PBEsol gives indium telluride (In2Te5) (No. 12) a mean distance from the In site to its 9 nearest neighbours of 3.437 Å.